Crystal; Case; Functional; Result
transition state 4 for H₃PO₄-mediated Si-O bond scission in SiF₃-OSiH₃, a cluster model of SiO₂, in aqueous solution; "4 further explicit waters, etchant at 1 mol/L, associative path; at this point: H transfer"; ωB97M-V/SMD//B3LYP-D4; "bond order (Wiberg) of the Si–O linkage to the departing fragment 0.38; IAO-derived charge of the silicon center 1.95 e; q_IAO(leaving O) -0.83 e"
first intermediate in the aqueous cleavage of the Si-O bond of Si(OSiH₃)(OH)₂-OH (a cluster model of SiO₂) by HF₂⁻ with NH₄⁺; "3 further explicit waters, etchant at 1 mol/L, its parts already together, associative path; at this point: adduct"; ωB97M-V/SMD//B3LYP-D4; "bond order (Wiberg) of the Si–O linkage to the departing fragment 0.66; IAO-derived charge of the silicon center 1.90 e; q_IAO(leaving O) -0.88 e; Wiberg bond order (WBO) of the new silicon–fluorine bond 0.45"